Formula & Symmetry & System & Functional & Theoretical band gap [eV] \\
\hline
Fe2Co2Cu5Au3 & Cm & - & r2SCAN & 0.00 \\
ordered In$_{0.2}$Ga$_{0.2}$Al$_{0.6}$Sb & Cm & -0.8% equibiaxial strain in (001) & HSE06 & 1.39 \\
ZnN4H8Cl2 & C2/m & - & r2SCAN & 5.21 \\
C$_{12}$H$_4$F$_4$Cl$_2$O$_2$ & P$\bar{1}$ & P = 4 GPa & HSE06+D3(BJ) & 1.88 \\